Simulation summary

Task: estimate the GGA-PBEsol result for β-molybdenum digermanide (ε$_{biax}$ = +1% in the (001) plane).
Answer: a-axis length 3.330 Å, lattice parameter c 8.152 Å, mass density 8.864 g/cm^3, avg. NN distance r$_{NN}$ 2.664 Å, minimum first-shell distance around Ge 2.646 Å and maximum first-shell Ge–neighbour separation r$_{max}$ 2.754 Å
In experiments on unstrained MoGe2 (MoSi2 type, I4/mmm), a = 3.31 Å (high-temperature phase). In experiments on unstrained MoGe2 (β, MoSi2 type, I4/mmm), the density is 8.91 g/cm³ (X-ray).

Task: estimate the r²SCAN result for hexagonal potassium antimonide (under 4 GPa pressure).
Answer: a-axis length 5.713 Å, lattice parameter c 9.987 Å, mass density 2.813 g/cm^3, avg. NN distance r$_{NN}$ 3.284 Å, minimum first-shell distance around Sb 3.298 Å and maximum first-shell Sb–neighbour separation r$_{max}$ 3.681 Å
Experimentally, K3Sb (Na3As type, P63/mmc) at ambient pressure has a = 6.037, c = 10.717 Å. Experimentally, K3Sb (hexagonal, Na3As type, P63/mmc) at ambient pressure has a density of 2.36 g/cm³ (X-ray density).